ωB97X-D3(BJ) predicts that gaseous HfCl3(StBu) (name: (tert-butanethiolato)trichlorohafnium) has a largest Cl-Hf-S angle of 113 degrees.